Simulation summary

- tetragonal La3Au2Zn intermetallic (space group P4/mmm): HSE atomic volume 27.0 Å3/atom
- SrTiO3 (space group Pnma), on the lattice of CaTiO3: r²SCAN+rVV10 theoretical band gap 2.48 eV; vs experimental value: unstrained SrTiO3 (perovskite): band gap 3.2 eV (indirect, approximate)
- tetragonal Mg2CuGaSe4 (magnesium copper gallium selenide) (space group I-42m), lattice parameters set to Mg2CuGaS4 values: r²SCAN theoretical band gap 2.16 eV
- RuSn2 (space group I4/mcm), +2% biaxial strain in the (110) plane, other dimensions held: WC electronic DOS in a window of about ±0.2 eV centered on the Fermi energy 0.682 states/eV per atom
- hexagonal ScNb2Zn6 intermetallic (space group P6/mmm): HSE (remark: doubtful: it includes the strain energy of another functional's geometry) formation energy -0.14 eV atom⁻¹
- trigonal NaSnP (sodium tin phosphide) (space group P3m1): LAK atomic volume 26.6 Å3/atom
- RbSr2TaO5 (space group Immm): PET-OMat-S (machine-learned potential) bulk modulus B0 96 GPa
- KTl2Br3 (space group Immm): PET-OMat-S (machine-learned potential) atomic volume 38.5 Å3/atom
- cubic KCdIrH6 (potassium cadmium iridium hydride) (space group F-43m): GGA-PBEsol formation energy -0.17 eV atom⁻¹
- hexagonal TaHfInC (tantalum hafnium indium carbide) (space group P-6m2), lattice parameters set to TaNbInC values: GGA-PBEsol electronic DOS in a window of about ±0.2 eV centered on the Fermi energy 0.292 states/eV per atom
- tetragonal Mg2ScAg intermetallic (space group P4mm): HSE theoretical band gap 0.00 eV
- orthorhombic Ga2BiSbO8 (space group Immm), lattice parameters set to Al2BiSbO8 values: r²SCAN avg. NN distance rNN 1.951 Å, ⟨dNN⟩ (Ga site, 6-fold coordination) 1.954 Å